{"compound": "rhombohedral ordered Cs0.5K0.5NbO3", "space_group": "R3m", "method": "MACE-MPA-0 (machine-learned potential)", "remark": "doubtful: the cell and its end members may not have kept one structure", "ΔE_mix vs. R3m KNbO3 and R3m CsNbO3 [meV/atom]": 18.41}